First-principles data

Li₄SeO₅ (C2/c), substitutional vanadium on the Se site, substituted fraction x = 1/4 by DFT (r2SCAN) -> substitutional energy -4.77 eV
L12 titanium trialuminide (Pm3̄m), point defect In_Al, substituted fraction x = 1/24 by PET-MAD-S 1.6 (machine-learned potential) -> substitutional energy 0.76 eV
Cd₂HgSSeTe (C2) by PET-OMat-S (machine-learned potential) -> v_t (polycrystal) 1.562 km/s, Θ_D (elastic) 166.6 K
LaSeS (Cm) by GW (G₀W₀@HSE06) -> calculated E_g 2.59 eV
PdNb₂S₂Se₄ (C2/m) by r2SCAN+rVV10 -> formation energy from the elements -0.90 eV per atom
Ti₂TaRh₃ (P4/mmm) by DFT (r2SCAN) -> lattice parameter a 2.926 angstrom, c 10.54 angstrom, mass per unit volume 10.78 g/cm3, average nearest-neighbour interatomic distance 2.675 angstrom, shortest interatomic distance d_min 2.634 angstrom
LaZnSi (P6̄m2), (112̄0) surface, t_film = 10.4 Å by r2SCAN+SOC -> work function Φ 3.45 eV
LiAlH4 (I41/a), (001) surface, 10.4 Å film by HSEsol -> calculated minimum direct energy gap 5.310 eV
ZrNb₂CrC₄ (R3m), (112̄0) surface, t_film = 6.3 Å by PET-OMat-S (machine-learned potential) -> E_surf 2.55 J m-2
Ga₃NPAs (P3m1), neutral point defect Hᵢ, 48-atom host supercell by DFT-PBEsol (remark: doubtful: the moment doesn't fit the electron count, so bands are partly filled on this k-mesh) -> calculated gap between the highest occupied and lowest unoccupied levels 0.000 eV
In₂MnNiO₆ (P2₁/c), (010) surface, t_film = 8.0 Å by PBEsol+DMFT -> maximum long-time d-shell magnetic moment in the paramagnetic phase 2.966 μB, largest unscreened (instantaneous) d-shell local moment 3.151 μB
YScFe₂CGe₂ (Cm), neutral point defect Yᵢ, supercell size: 28 atoms, reference: pure elements by DFT (r2SCAN) -> formation energy E_f 4.27 eV
Ba₂CuAu₃P₈ (C2) by MACE-MPA-0 (machine-learned potential) -> formation energy from the elements -0.42 eV per atom
Ba₂ScO₄ (I4/mmm), (001) surface, t_film = 6.6 Å by hybrid DFT (HSE06) -> calculated E_g 0.00 eV
MoCo₂, (001)-oriented film, approximately 8 Å in thickness, {0001}-oriented in the parent hexagonal frame, aluminum in place of the outermost cobalt by hybrid DFT (HSE06) -> net spin moment 0.56 Bohr magnetons per atom
Rh₃Ni (I4/mmm), (100) surface, t_film = 3.7 Å by optPBE-vdW -> DOS within ~0.2 eV of E_F 2.105 states/eV per atom, spin polarization ratio near the Fermi energy -16.99 %, largest atomic spin magnetic moment 0.372 μB
Rb₂PbZnF₆ (Fm3̄m), point defect Br_F, substituted fraction x = 1/24 by DFT-PBEsol -> calculated widest DOS gap near the Fermi level E_F 3.433 eV, calculated gap between the highest occupied and lowest unoccupied levels 3.433 eV
Rb₂CdSbH (P2₁/m), point defect Al_Cd, substituted fraction x = 1/6 by r2SCAN+D3(BJ) -> M_tot per cell 1 μB, largest atomic spin magnetic moment 0.048 μB
VN (vanadium nitride) (I4₁md), (110) surface, t_film = 7.5 Å by HISS -> ionization potential 3.62 eV
In2AlAsSb2 (P3m1), Si substituting for Al (next to 4 Sb), 12.5% Si by hybrid DFT (HSE06) -> calculated gap between the highest occupied and lowest unoccupied levels 0.000 eV
K2AsPH2 (P1) by DFT (r2SCAN) (remark: doubtful) -> harmonic mean of the directional hole effective masses 1.982 mₑ
InGa₃N₃As (Cm), (010) surface, t_film = 3.5 Å by DFT-PBEsol -> electron affinity (EA) 3.46 eV
AgCoCl₃ (Cmc2₁), 2D slab, number of layers: 1 by EV93 (remark: not the ground state) -> largest atomic spin magnetic moment 2.520 μB
In₇AlAs₅Sb₃ (Pm), neutral point defect Vac_In (site 7 of 7), 32-atom host supercell by hybrid DFT (HSE06) -> calculated gap between the highest occupied and lowest unoccupied levels 0.000 eV